First-principles data

## H-covered AlN(0001̄) surface, reaction GaCl(g) + H* → GaHCl* (insertion in a surface bond) at a surface N atom, H atop 3 of 4 outermost atoms, 1.00 nm² lateral cell
r2SCAN+rVV10 results
length of the new Ga-N bond in the product: 2.05 Å
length of the new Ga-H bond in the product: 1.56 Å